Calculated properties

Task: estimate the GGA-PBEsol result for lanthanum orthovanadate [#88].
Answer: E_f -3.06 eV/atom

Task: estimate the PET-OMat-S (machine-learned potential) result for AgSn₅ [#65].
Answer: E_f 0.05 eV/atom

Q: What does PBEsol+SOC give for LaAlF₆ [#225]?
A: The E_f is -3.81 eV/atom.

Task: estimate the rSCAN result for KSnH [#11] (remark: doubtful: it includes the strain energy of another functional's geometry).
Answer: E_f -0.26 eV/atom

Q: What does r²SCAN give for Ti₂RuMoN₄ [#187]?
A: The E_f is -0.81 eV/atom.

Q: What does r2SCAN+SOC give for stannite Ag₂ZnGeS₄?
A: The E_f is -0.47 eV/atom.
In experiments on Ag2ZnGeS4 (phase not stated), the formation enthalpy is -449.2 kJ/mol (298 K).

Task: estimate the LDA result for GaAlN₂ [#160].
Answer: E_f -1.18 eV/atom

Task: estimate the PET-OMat-S (machine-learned potential) result for Y₄InGaN₆ [#10].
Answer: E_f -1.11 eV/atom

Task: estimate the HSE06+D3(BJ) result for Bi₃ScS₃Te₃ [#6].
Answer: E_f -0.78 eV/atom

Q: What does vdW-DF2 give for Zr₂WSi₆ [#21]?
A: The E_f is -0.07 eV/atom.

Task: estimate the optB88-vdW result for GePb₂Te₃ [#164].
Answer: E_f -0.34 eV/atom

Task: estimate the HSE06 result for WHf₂S₂Se₄ [#5] (remark: doubtful: it includes the strain energy of another functional's geometry).
Answer: E_f -1.07 eV/atom

Q: What does HSE06 give for YCoBN [#129]?
A: The E_f is -1.00 eV/atom.

Task: estimate the vdW-DF-C09 result for Al₅Ga [#65] (remark: doubtful: it includes the strain energy of another functional's geometry).
Answer: E_f 0.01 eV/atom

Q: What does PET-OMat-S (machine-learned potential) give for TaNbV4 [F-43m]?
A: The E_f is -0.09 eV/atom.

Q: What does SCAN give for NaAuC₂ [#123] (remark: doubtful: it includes the strain energy of another functional's geometry)?
A: The E_f is 0.17 eV/atom.

Q: What does HSE06 give for Ta₂GaB [#160]?
A: The E_f is -0.57 eV/atom.

Task: estimate the GGA-PBEsol result for Cu2CdGeS3Te [Cm].
Answer: E_f -0.34 eV/atom

Task: estimate the LDA result for PtNi₂Ga [#123].
Answer: E_f -0.41 eV/atom

Task: estimate the LAK result for SnPb₅S₂Te₄ [#8] (remark: doubtful: it includes the strain energy of another functional's geometry).
Answer: E_f -0.48 eV/atom

Q: What does LDA give for lanthanum orthoniobate [#36] (remark: doubtful: it includes the strain energy of another functional's geometry)?
A: The E_f is -3.52 eV/atom.

Q: What does LDA give for BaIn₂ [#194]?
A: The E_f is -0.61 eV/atom.

Task: estimate the LDA result for CaAgCuSi2 [I-4m2].
Answer: E_f -0.37 eV/atom

Task: estimate the r²SCAN result for PbSi₂Ge₂ [#8].
Answer: E_f 0.18 eV/atom